DFT results

Calculations on Ge9Si5 (space group R3m) with GFN1-xTB (tight binding) (remark: doubtful: the gap is so narrow that the bands may be inverted) yield a mean electron effective mass of 0.33 electron masses.